First-principles data

* Ba2PbS3 in P-3m1: PET-OMat-S (machine-learned potential) (remark: without LO-TO splitting) highest optical phonon frequency at Γ 226 cm-1
* TlRhTiMg in F-43m, No. 216: r²SCAN (remark: without LO-TO splitting) highest optical phonon frequency at Γ 297 cm-1
* IrTaGe in F-43m, No. 216: GGA-PBEsol (remark: without LO-TO splitting) highest optical phonon frequency at Γ 210 cm-1
* InGa4Sb5 in R3m: r²SCAN (remark: without LO-TO splitting) highest optical phonon frequency at Γ 221 cm-1
* Pd4Mn4Ge in I4/mmm, No. 139, on the lattice of Ag4Pd4Ge: GGA-PBEsol (remark: without LO-TO splitting) highest optical phonon frequency at Γ 217 cm-1
* AgSbS in C2/m, No. 12, at 3 GPa: r²SCAN (remark: without LO-TO splitting) highest optical phonon frequency at Γ 295 cm-1
* NbScSrBaO6 in Cm, No. 8, +1% biaxial strain in the (001) plane: GGA-PBEsol (remark: without LO-TO splitting) highest optical phonon frequency at Γ 787 cm-1
* TaLiN2 in I-42d, No. 122: r²SCAN (remark: without LO-TO splitting) highest optical phonon frequency at Γ 933 cm-1
* BaNiRhP2 in I-4m2: r²SCAN (remark: without LO-TO splitting) highest optical phonon frequency at Γ 363 cm-1
* In2CuPS2 in I-4m2, No. 119: WC (remark: without LO-TO splitting) highest optical phonon frequency at Γ 329 cm-1
* InNi2Ba2 in R-3m, No. 166: PET-OMat-S (machine-learned potential) (remark: without LO-TO splitting) highest optical phonon frequency at Γ 206 cm-1
* Ca2GeS3 in P-3m1, No. 164: r²SCAN (remark: without LO-TO splitting) highest optical phonon frequency at Γ 313 cm-1